Calculations on the (101) surface plane of titanium oxide (Ti<sub>4</sub>O<sub>5</sub>) [No. 87] (O termination above Ti) with DFT (r2SCAN) yield an electron work function of 3.00 eV.
Calculations on the (10-11) surface plane of Sc<sub>4</sub>Zn<sub>2</sub>InGa intermetallic [No. 166] (a half-occupied layer of In termination above Sc) with DFT (r2SCAN) yield an electron work function of 3.54 eV.
Calculations on the (001) surface plane of Co<sub>2</sub>ZnGa intermetallic [No. 139] (ZnGa termination above 2 Co) with DFT (r2SCAN) yield an electron work function of 3.39 eV.
Calculations on the (010) surface plane of Ti<sub>3</sub>SiC [No. 63] (2 Si termination above 2 Ti) with DFT (r2SCAN) yield an electron work function of 5.10 eV.
Calculations on the (210) surface of WMnB [Pnma] (ending in B over W) with DFT (r2SCAN) yield an electron work function of 4.83 eV.
Calculations on the (101) surface of CuSnIrS4 [Imma] (ending in Sn over Cu) with DFT (r2SCAN) yield an electron work function of 4.25 eV.
Calculations on the (110) surface plane of vanadium germanide (V<sub>7</sub>Ge) [No. 200] (2 V termination above VGe) with DFT (r2SCAN) yield an electron work function of 3.98 eV.
Calculations on the (100) surface plane of cubic Laves phase GdRh<sub>2</sub> (a half-occupied layer of Gd termination above 2 Rh) with DFT (r2SCAN) yield an electron work function of 3.57 eV.
With r2SCAN+rVV10, we obtain for the (10-11) surface plane of La<sub>3</sub>TiBi<sub>5</sub> intermetallic [No. 193] (a half-occupied layer of LaBi termination above Bi) an electron work function of 3.91 eV.
Calculations on the (110) surface plane of yttrium copper oxide (YCu<sub>7</sub>O<sub>12</sub>) [No. 204] (a half-occupied layer of O termination above 2 O and O) with DFT (r2SCAN) yield an electron work function of 6.27 eV.
With DFT (r2SCAN), we obtain for the (20-1) surface of BiAlS2 [C2/c] (ending in S over Al) an electron work function of 5.47 eV.
Calculations on the (001) surface plane of iron cobalt silicide (Fe<sub>6</sub>CoSi) [No. 123] (FeSi termination above 2 Fe) with DFT (r2SCAN) yield an electron work function of 3.94 eV.
Calculations on the (100) surface plane of Eu<sub>2</sub>In intermetallic [No. 62] (Eu termination above Eu) with DFT (r2SCAN) yield an electron work function of 2.43 eV.
With DFT (r2SCAN), we obtain for the (111) surface plane of LaMgZn<sub>2</sub> intermetallic [No. 225] (a half-occupied layer of Mg termination above Zn) an electron work function of 3.69 eV.
Calculations on the (10-11) surface plane of 4H-barium rhodate [No. 194] (O (out of BaO<sub>3</sub>) termination above Ba) with DFT (r2SCAN) yield an electron work function of 4.16 eV.
Calculations on the (001) surface of CaPt3P [P4/nmm] (ending in Pt over 2 Ca) with DFT (r2SCAN) yield an electron work function of 3.91 eV.
With DFT (r2SCAN), we obtain for the (100) surface plane of Dy<sub>2</sub>Au<sub>2</sub>In intermetallic [No. 127] (Au termination above Dy) an electron work function of 3.92 eV.
Calculations on the (101) surface plane of Ca<sub>5</sub>MgZn<sub>2</sub> intermetallic [No. 140] (Ca termination above Zn) with DFT (r2SCAN) yield an electron work function of 2.78 eV.
Calculations on the (101) surface plane of La<sub>3</sub>Cu<sub>2</sub>Sn<sub>2</sub> intermetallic [No. 71] (La termination above La and Sn) with DFT (r2SCAN) yield an electron work function of 2.77 eV.
With DFT (r2SCAN), we obtain for the (001) surface plane of Y<sub>2</sub>Ni<sub>2</sub>Au intermetallic [No. 65] (a half-occupied layer of Y termination above Ni<sub>2</sub>Au) an electron work function of 3.06 eV.
Calculations on the (001) surface plane of Au<sub>4</sub>In intermetallic [No. 12] (Au termination above Au and Au) with DFT (r2SCAN) yield an electron work function of 4.90 eV.
With DFT (r2SCAN), we obtain for the (001) surface plane of Fe<sub>7</sub>Ir intermetallic [No. 123] (2 Fe termination above FeIr) an electron work function of 3.56 eV.
Calculations on the (100) surface of TbCu4Al8 [I4/mmm] (ending in Al over Al and 4 Cu) with DFT (r2SCAN) yield an electron work function of 4.40 eV.
Calculations on the (001) surface of Sc3Co2Si3 [Cmcm] (ending in Sc over Co) with DFT (r2SCAN) yield an electron work function of 3.24 eV.